P (phosphorus) in P-3m1, T = 600 K
functional: r2SCAN+rVV10
median heat-carrier speed in the most thermally conductive direction: 3.6 km/s
median lifetime of heat-carrying phonons along the direction of highest thermal conductivity: 9.4 ps

Mg2Ga2SeS4 in P-3m1, T = 300 K
functional: r2SCAN+rVV10
median heat-carrier speed in the most thermally conductive direction: 2.2 km/s
median lifetime of heat-carrying phonons along the direction of highest thermal conductivity: 15 ps

CrAsS3 in Pnma, at 300 K
functional: r2SCAN+rVV10
median heat-carrier speed in the most thermally conductive direction: 2.3 km/s
median lifetime of heat-carrying phonons along the direction of highest thermal conductivity: 8.4 ps

YCuZnP2 in P3m1, T = 600 K
functional: r2SCAN meta-GGA
median heat-carrier speed in the most thermally conductive direction: 2.1 km/s
median lifetime of heat-carrying phonons along the direction of highest thermal conductivity: 5.6 ps

RbDy(SO4)2 in Pnna, at 300 K
functional: r2SCAN meta-GGA
median heat-carrier speed in the most thermally conductive direction: 1.8 km/s
median lifetime of heat-carrying phonons along the direction of highest thermal conductivity: 7.6 ps

2H-LiNbS2, T = 300 K
functional: r2SCAN meta-GGA
median group velocity vg of the heat carriers in the most thermally resistive direction: 1.7 km/s
median lifetime of heat-carrying phonons along the direction of lowest thermal conductivity: 9.0 ps

Mn2PtS6 in C2/m, T = 600 K
functional: r2SCAN+rVV10
median heat-carrier speed in the most thermally conductive direction: 2.5 km/s
median lifetime of heat-carrying phonons along the direction of highest thermal conductivity: 18 ps

Mo2Se3S in P-6m2, T = 600 K
functional: r2SCAN+rVV10
median heat-carrier speed in the most thermally conductive direction: 2.7 km/s
median lifetime of heat-carrying phonons along the direction of highest thermal conductivity: 16 ps

Sr2MnHfSe5 in Cmc21, at 600 K
functional: r2SCAN+rVV10
median group velocity vg of the heat carriers in the most thermally resistive direction: 1.1 km/s
median lifetime of heat-carrying phonons along the direction of lowest thermal conductivity: 5.0 ps

TiP2Se6 in R3, at 600 K
functional: r2SCAN+rVV10
median heat-carrier speed in the most thermally conductive direction: 1.7 km/s
median lifetime of heat-carrying phonons along the direction of highest thermal conductivity: 10 ps

MnPtTeO6 in P-31c, T = 600 K
functional: r2SCAN+U
median group velocity vg of the heat carriers in the most thermally resistive direction: 1.6 km/s
median lifetime of heat-carrying phonons along the direction of lowest thermal conductivity: 8.5 ps

CaNb2O4 in Pbcm, T = 300 K
functional: r2SCAN meta-GGA
median group velocity vg of the heat carriers in the most thermally resistive direction: 3.1 km/s
median lifetime of heat-carrying phonons along the direction of lowest thermal conductivity: 22 ps

PdSeO3 (palladium selenite) in Pnma, T = 300 K
functional: r2SCAN meta-GGA
median group velocity vg of the heat carriers in the most thermally resistive direction: 1.4 km/s
median lifetime of heat-carrying phonons along the direction of lowest thermal conductivity: 19 ps

Y2Cl3 in C2/m, at 300 K
functional: r2SCAN+rVV10
median group velocity vg of the heat carriers in the most thermally resistive direction: 1.5 km/s
median lifetime of heat-carrying phonons along the direction of lowest thermal conductivity: 15 ps

YbB2O4 in Pbcn, T = 300 K
functional: r2SCAN meta-GGA
median group velocity vg of the heat carriers in the most thermally resistive direction: 1.6 km/s
median lifetime of heat-carrying phonons along the direction of lowest thermal conductivity: 11 ps

SrGd2O4 in Pnma, T = 300 K
functional: r2SCAN meta-GGA
median heat-carrier speed in the most thermally conductive direction: 1.9 km/s
median lifetime of heat-carrying phonons along the direction of highest thermal conductivity: 3.9 ps